Simulation summary

At the r2SCAN meta-GGA level, SrYIn6 [P4/mmm] shows an elastic modulus c11 of 75.8 GPa, an elastic modulus c12 of 33.2 GPa, an elastic modulus c13 of 32.3 GPa, an elastic modulus c33 of 77.7 GPa, an elastic modulus c44 of 30.3 GPa and an elastic modulus c66 of 29.8 GPa. According to r2SCAN meta-GGA, MgTiRhPd [F-43m] has a ħω_p of 4.75 eV, a √⟨v_F²⟩ of 4.27 ×10⁵ m/s and a figure of merit ρ_0λ of 9.63 ×10⁻¹⁶ Ω m². According to r2SCAN meta-GGA, ScRuAl3 [Pm-3m] has a ΔE_f of -0.7 eV atom⁻¹. According to r2SCAN shifted to the HSE06 gap, AuAlS2 [P2/c] has a real part of the refractive index for E ∥ b at 589 nm of 2.69, a refractive index at 589 nm in a direction 3° from the a axis of 3.14 and a 589 nm index of refraction with vibration direction nearly normal to (001) of 3.37. At the r2SCAN meta-GGA level, La12Co2Ir5 [C2/m] shows an occupation n_5d per Ir atom of 8.0 and an E_F-referenced center of mass of the occupied Ir 5d partial DOS of -2.63 eV. At the r2SCAN meta-GGA level, LaPd2Ga5 [Immm] shows a product of resistivity and electron mean free path along the least favourable axis of 20.5 ×10⁻¹⁶ Ω m². According to r2SCAN meta-GGA, MnNiCuGa [F-43m] (remark: metallic, and in good metals electrons carry most of the heat) has a B/G of 3.14, a longitudinal speed of sound of 5.04 km s⁻¹, a transverse sound velocity of 2.38 km s⁻¹, an average acoustic velocity of 2.68 km s⁻¹, a Debye temperature of 345 K and a minimum lattice thermal conductivity κ_min of 1.0 W m⁻¹ K⁻¹. At the r2SCAN meta-GGA level, Ba3Au4In4 [Immm] (remark: metallic, and in good metals electrons carry most of the heat) shows a B/G of 2.48, a longitudinal speed of sound of 2.91 km s⁻¹, a transverse sound velocity of 1.49 km s⁻¹, an average acoustic velocity of 1.67 km s⁻¹, a Debye temperature of 165 K and a minimum lattice thermal conductivity κ_min of 0.36 W m⁻¹ K⁻¹. At the r2SCAN+rVV10 level, C12H13Fe2NO6S2 [P-1] shows an EFG tensor eigenvalue V_zz for N of -12.0 ×10²¹ V/m², a quadrupole asymmetry parameter for nitrogen of 0.03, a size of the N NMR quadrupolar coupling C_Q of 5.93 MHz and a highest-frequency N NQR line of 4.49 MHz. At the r2SCAN meta-GGA level, CoRu5Ir6 [Immm] shows an occupation n_3d per Co atom of 7.6, an E_F-referenced center of mass of the occupied Co 3d partial DOS of -2.61 eV, an occupation n_4d per Ru atom of 7.2, an E_F-referenced center of mass of the occupied Ru 4d partial DOS of -3.28 eV, an occupation n_5d per Ir atom of 7.8 and an E_F-referenced center of mass of the occupied Ir 5d partial DOS of -3.80 eV. At the r2SCAN meta-GGA level, Ag5BiSe6 [C2/m] shows a minimum Ag–Se interatomic distance of 2.61 Å and a minimum Bi–Se interatomic distance of 2.90 Å. According to r2SCAN meta-GGA, K3LiP2O7 [C2221] has a dE_g/dP of 129 meV/GPa, a calculated slope of E_g versus the natural logarithm of volume of -5.68 eV, a calculated volume deformation potential of the minimum direct band gap of -5.78 eV and a bulk modulus B of 43.9 GPa. At the r2SCAN meta-GGA level, BaZr2F11 [Ibam] shows a volume scaling exponent of the magnetic moment of 0.02 and a bulk modulus B of 44.4 GPa. According to r2SCAN meta-GGA, Y5Sc4Pd4 [I4/m] has a volume scaling exponent of the magnetic moment of -0.02 and a bulk modulus B of 66.0 GPa. According to r2SCAN meta-GGA, Nb5W4Rh [P4/mmm] has a L* value of 81, an a* of 3, a b* of 4 and a chroma C* of 5. At the r2SCAN+U+rVV10 level, CoNpI6 [C2/m] shows an electron effective mass at 6° from the c axis of 3.8 m_e and an electron effective mass along b of 17 m_e.